Computed values

Q: What does PBE+D3(BJ) give for LiPNF (R3m, #160)?
A: The hole effective mass m$_{h}$* harmonically averaged over directions is 1.579 m_0.

Task: estimate the DFT-r2SCAN result for SnSiO$_{4}$ (I4$_{1}$md, #109) ((001) plane strained biaxially by +2.4%).
Answer: hole effective mass m$_{h}$* harmonically averaged over directions 1.539 m_0, elastic strain energy 11.30 meV/atom and average in-plane stress (tensile positive) 7.579 GPa

Q: What does DFT-PBE give for ZrHfPtSe6 (R3)?
A: The hole effective mass m$_{h}$* harmonically averaged over directions is 0.316 m_0.

Task: estimate the DFT-PBEsol result for β-ZnP$_{2}$O$_{6}$ (+2% uniaxial strain parallel to [100]).
Answer: hole effective mass m$_{h}$* harmonically averaged over directions 5.234 m_0, elastic strain energy 1.048 meV/atom and uniaxial tensile stress (negative in compression) 1.478 GPa

Q: What does DFT-r2SCAN give for KScHf$_{2}$O$_{6}$ (Amm2, #38)?
A: The hole effective mass m$_{h}$* harmonically averaged over directions is 1.754 m_0.

Task: estimate the DFT-PBEsol result for Mg$_{2}$ZnO$_{3}$ (C2/m, #12) ((010) plane strained biaxially by -2%).
Answer: hole effective mass m$_{h}$* harmonically averaged over directions 1.317 m_0, elastic strain energy 9.185 meV/atom and average in-plane stress (tensile positive) -7.671 GPa

Q: What does DFT-r2SCAN give for ZrSiO4 (P4/nbm)?
A: The hole effective mass m$_{h}$* harmonically averaged over directions is 1.904 m_0.

Task: estimate the BLYP result for ScTaPd$_{2}$Pb$_{2}$ (R3m, #160).
Answer: hole effective mass m$_{h}$* harmonically averaged over directions 0.865 m_0

Task: estimate the DFT-r2SCAN result for Ba3ZrSn2O9 (P-3m1) (remark: doubtful).
Answer: hole effective mass m$_{h}$* harmonically averaged over directions 1.168 m_0

Task: estimate the DFT (LDA) result for AlB$_{3}$N$_{4}$ (Pm, #6).
Answer: hole effective mass m$_{h}$* harmonically averaged over directions 0.969 m_0

Q: What does WC give for K$_{3}$Cl$_{2}$I (P$\bar{6}$m2, #187) (pressure: 2 GPa)?
A: The hole effective mass m$_{h}$* harmonically averaged over directions is 0.840 m_0.

Task: estimate the DFT-r2SCAN result for YLuTa2O8 (P2).
Answer: hole effective mass m$_{h}$* harmonically averaged over directions 1.998 m_0

Task: estimate the DFT-PBEsol result for Ga$_{5}$AlAs$_{6}$ (P$\bar{4}$m2, #115) (pressure: 6 GPa).
Answer: hole effective mass m$_{h}$* harmonically averaged over directions 0.145 m_0

Task: estimate the DFT-PBE result for SiGe (Cm, #8) (sheared by +4.5% between the [010] and [001] axes) (remark: doubtful: the gap is so narrow that the bands may be inverted).
Answer: hole effective mass m$_{h}$* harmonically averaged over directions 0.130 m_0

Task: estimate the DFT-PBE result for CdZn$_{3}$O$_{4}$ (Cm, #8).
Answer: hole effective mass m$_{h}$* harmonically averaged over directions 0.235 m_0

Q: What does DFT-PBEsol give for In$_{3}$GaAl$_{2}$N$_{6}$ (P3m1, #156) (+0.75% uniaxial strain parallel to [1$\bar{1}$00])?
A: The hole effective mass m$_{h}$* harmonically averaged over directions is 0.514 m_0, the elastic strain energy is 0.428 meV/atom and the uniaxial tensile stress (negative in compression) is 1.504 GPa.

Task: estimate the DFT-PBEsol result for SnWO$_{5}$ (I4mm, #107) (remark: doubtful).
Answer: hole effective mass m$_{h}$* harmonically averaged over directions 1.528 m_0

Q: What does DFT-r2SCAN give for SnGeSi$_{2}$S$_{8}$ (P3, #143)?
A: The hole effective mass m$_{h}$* harmonically averaged over directions is 1.083 m_0.

Task: estimate the DFT (LDA) result for WMoSe$_{2}$Te$_{2}$ (P$\bar{6}$m2, #187) ((0001) plane strained biaxially by +2.4%) (remark: doubtful: the gap is so narrow that the bands may be inverted).
Answer: hole effective mass m$_{h}$* harmonically averaged over directions 0.830 m_0

Task: estimate the DFT-PBE result for In2Si2O7 (C2/m) (+0.75% biaxial strain in the (100) plane) (remark: doubtful).
Answer: hole effective mass m$_{h}$* harmonically averaged over directions 2.175 m_0

Q: What does DFT-r2SCAN give for Mg$_{6}$Sb$_{3}$As (R$\bar{3}$m, #166)?
A: The hole effective mass m$_{h}$* harmonically averaged over directions is 0.380 m_0.

Q: What does DFT (LDA) give for CdMgSSe (P3m1) (+1.5% uniaxial strain along [1-100], other dimensions held)?
A: The hole effective mass m$_{h}$* harmonically averaged over directions is 0.379 m_0, the elastic strain energy is 1.449 meV/atom and the uniaxial tensile stress (negative in compression) is 1.246 GPa.

Task: estimate the BLYP result for Zr$_{2}$HfGeO$_{8}$ (Cm, #8) (remark: doubtful).
Answer: hole effective mass m$_{h}$* harmonically averaged over directions 6.258 m_0

Q: What does DFT-r2SCAN give for ordered In0.5Ga0.5AlO3 (R3, No. 146)?
A: The hole effective mass m$_{h}$* harmonically averaged over directions is 1.862 m_0.